Simulation summary

a near-interface Si dangling bond with three Si back-bonds at SiO2/Si(001) in model 3 (0.8 Å into the Si from interface 2, total charge 0, reaction: Si• + HF → Si-F + H) was studied in RPBE (remark: one path at one site in one model; the released atom ends up bonded, not free; not checked against measurements), where its energy of the initial state relative to the neutral dangling bond alone and HF in the gas equals 0.38 eV and its energy of the transition state relative to the neutral dangling bond alone and HF in the gas equals 1.30 eV.
Within HSE06, an As–As bonded As dangling bond with two further Ga back-bonds, close to the Al2O3-on-As-terminated GaAs(001) interface (1.2 Å into the GaAs from interface 1, the upper As-terminated (001) face of GaAs against Al2O3, total charge 0, reaction: As• + HF → As-F + H) (remark: one path at one site in one model; the dangling bond's spin starts on another atom; the released atom ends up bonded, not free; an end point may not be fully relaxed; the path dips below its start; not checked against measurements) is found to have an energy of the initial state relative to the neutral dangling bond alone and HF in the gas of -0.24 eV.